Simulation summary

With harmonic transition-state theory on RPBE//rev-vdW-DF2, we obtain for the reaction CH3CH(CH3)OH* → CH3C(CH3)OH* + H* on Ru(0001) precovered with 2.9 CH2CHCH2 per nm² (1.02 nm² cell) (remark: any barrier to entering the layer is left out; may be too fast, as any rise to the separated fragments isn't counted) a log10(reaction probability per collision from the gas) at 300 °C, site blocking by the layer ignored of -20.4.